compound; symmetry; functional; transport spin polarization (negative if minority spins dominate) [%]; smallest principal plasma frequency [eV]; largest principal value of the plasma frequency tensor [eV]; ρλ [10⁻¹⁶ Ω m²]; best-axis resistivity scaling figure of merit ρ0 × λ [10⁻¹⁶ Ω m²]; ρ0λ along the worst transport axis [10⁻¹⁶ Ω m²]
Hf2MoAl3; P63/mmc; r²SCAN; 0.00; 2.24; 3.12; 20.7; 16.1; 24.1